Calculated properties

| compound | space group | theory | result |
|---|---|---|---|
| hexagonal AgSrAs | P-62m | r2SCAN meta-GGA | ε2^inter(0.5 eV) 3.0; ε2^inter(0.75 eV) 3.2; ε2^inter(1 eV) 3.3; ε2^inter(1.25 eV) 3.4; ε2^inter(1.5 eV) 8.1; ε2^inter(2 eV) 6.0 |
| Ni8As | I4/mmm | r2SCAN meta-GGA | ε2^inter(0.5 eV) 105; ε2^inter(0.75 eV) 65; ε2^inter(1 eV) 48; ε2^inter(1.25 eV) 41; ε2^inter(1.5 eV) 34; ε2^inter(2 eV) 21 |
| rhombohedral GaCr₂V₄ | R-3m | r2SCAN meta-GGA | ε2^inter(3 eV) 25; ε2^inter(5 eV) 9.8 |
| Sr2Ca3Pd2 | C2/m | r2SCAN meta-GGA | ε2^inter(3 eV) 4.5; ε2^inter(5 eV) 2.7 |
| Mg2TcGa3 | R-3m | r2SCAN meta-GGA | ε2^inter(3 eV) 20; ε2^inter(5 eV) 12 |
| cubic GaPtBa | P2₁3 | r2SCAN meta-GGA | ε2^inter(3 eV) 11; ε2^inter(5 eV) 4.4 |
| BaPtInSn2 | Imm2 | r2SCAN meta-GGA | ε2^inter(3 eV) 12; ε2^inter(5 eV) 6.5 |
| monoclinic GaY₄Se₂S | P2/m | r2SCAN meta-GGA | ε2^inter(3 eV) 6.1; ε2^inter(5 eV) 6.0 |
| LaZrNi2P2 | P-3m1 | r2SCAN meta-GGA | ε2^inter(0.5 eV) 21; ε2^inter(0.75 eV) 20; ε2^inter(1 eV) 19; ε2^inter(1.25 eV) 20; ε2^inter(1.5 eV) 15; ε2^inter(2 eV) 13 |
| YSc2AlO | P4/mmm | r2SCAN meta-GGA | ε2^inter(3 eV) 9.6; ε2^inter(5 eV) 5.6 |
| hexagonal RuV₃Hf₂ | P6₃/mmc | r2SCAN meta-GGA | ε2^inter(3 eV) 19; ε2^inter(5 eV) 9.0 |
| orthorhombic In₂Sc | Cmmm | r2SCAN meta-GGA | ε2^inter(0.5 eV) 62; ε2^inter(0.75 eV) 49; ε2^inter(1 eV) 40; ε2^inter(1.25 eV) 29; ε2^inter(1.5 eV) 32; ε2^inter(2 eV) 25 |
| orthorhombic Ag₅CuSc₆ | Immm | r2SCAN meta-GGA | ε2^inter(3 eV) 8.0; ε2^inter(5 eV) 6.2 |
| tetragonal NiSc₄B₁₄ | P4/mnc | r2SCAN meta-GGA | ε2^inter(0.5 eV) 78; ε2^inter(0.75 eV) 36; ε2^inter(1 eV) 22; ε2^inter(1.25 eV) 17; ε2^inter(1.5 eV) 17; ε2^inter(2 eV) 15 |
| WMoRu6 | P-6m2 | r2SCAN meta-GGA | ε2^inter(3 eV) 42; ε2^inter(5 eV) 12 |
| orthorhombic Pd₅SrSi₃ | Cmcm | r2SCAN meta-GGA | ε2^inter(3 eV) 8.8; ε2^inter(5 eV) 5.0 |
| orthorhombic ZnPd₂Mg₂ | Immm | r2SCAN meta-GGA | ε2^inter(3 eV) 8.8; ε2^inter(5 eV) 4.3 |
| CaMgZn | P-62m | r2SCAN meta-GGA | ε2^inter(0.5 eV) 62; ε2^inter(0.75 eV) 33; ε2^inter(1 eV) 20; ε2^inter(1.25 eV) 17; ε2^inter(1.5 eV) 18; ε2^inter(2 eV) 13 |
| cubic CuMnTi₂ | Fm-3m | r2SCAN meta-GGA | ε2^inter(3 eV) 26; ε2^inter(5 eV) 9.8 |
| cubic InPr₃O | Pm-3m | r2SCAN meta-GGA | ε2^inter(0.5 eV) 15; ε2^inter(0.75 eV) 22; ε2^inter(1 eV) 22; ε2^inter(1.25 eV) 22; ε2^inter(1.5 eV) 18; ε2^inter(2 eV) 26 |
| LaScRh2Ga2 | P-3m1 | r2SCAN meta-GGA | ε2^inter(3 eV) 12; ε2^inter(5 eV) 7.5 |
| orthorhombic Zn₅La₂Ge | Cmcm | r2SCAN meta-GGA | ε2^inter(0.5 eV) 71; ε2^inter(0.75 eV) 39; ε2^inter(1 eV) 29; ε2^inter(1.25 eV) 25; ε2^inter(1.5 eV) 25; ε2^inter(2 eV) 23 |
| tetragonal Rh₄ScY₂Ge₃ | P-4m2 | r2SCAN meta-GGA | ε2^inter(3 eV) 12; ε2^inter(5 eV) 7.8 |
| Hf4In2CP | P-3m1 | r2SCAN meta-GGA | ε2^inter(0.5 eV) 26; ε2^inter(0.75 eV) 29; ε2^inter(1 eV) 26; ε2^inter(1.25 eV) 26; ε2^inter(1.5 eV) 28; ε2^inter(2 eV) 19 |
| tetragonal Co₂KS₂ | I4/mmm | r2SCAN meta-GGA | ε2^inter(3 eV) 2.2; ε2^inter(5 eV) 6.1 |
| L12 Pt₃Y | Pm-3m | r2SCAN meta-GGA | ε2^inter(0.5 eV) 12; ε2^inter(0.75 eV) 16; ε2^inter(1 eV) 12; ε2^inter(1.25 eV) 13; ε2^inter(1.5 eV) 24; ε2^inter(2 eV) 21 |
| hexagonal SnNi₂Y | P6₃/mmc | r2SCAN meta-GGA | ε2^inter(3 eV) 9.4; ε2^inter(5 eV) 9.1 |
| monoclinic Rh₅RuB₄ | C2/m | r2SCAN meta-GGA | ε2^inter(0.5 eV) 93; ε2^inter(0.75 eV) 45; ε2^inter(1 eV) 33; ε2^inter(1.25 eV) 28; ε2^inter(1.5 eV) 26; ε2^inter(2 eV) 18 |
| orthorhombic La₂GeP | Cmcm | r2SCAN+rVV10 | ε2^inter(0.5 eV) 17; ε2^inter(0.75 eV) 14; ε2^inter(1 eV) 15; ε2^inter(1.25 eV) 15; ε2^inter(1.5 eV) 11; ε2^inter(2 eV) 10 |
| monoclinic Bi₂Sn₂Au₃ | C2/m | r2SCAN+rVV10 | ε2^inter(0.5 eV) 99; ε2^inter(0.75 eV) 91; ε2^inter(1 eV) 64; ε2^inter(1.25 eV) 46; ε2^inter(1.5 eV) 35; ε2^inter(2 eV) 25 |
| MoAuAl2 | P4/mmm | r2SCAN meta-GGA | ε2^inter(0.5 eV) 11; ε2^inter(0.75 eV) 10; ε2^inter(1 eV) 11; ε2^inter(1.25 eV) 16; ε2^inter(1.5 eV) 14; ε2^inter(2 eV) 18 |
| orthorhombic Zn₃Pd₈P₂ | Cmmm | r2SCAN meta-GGA | ε2^inter(0.5 eV) 49; ε2^inter(0.75 eV) 46; ε2^inter(1 eV) 46; ε2^inter(1.25 eV) 35; ε2^inter(1.5 eV) 28; ε2^inter(2 eV) 18 |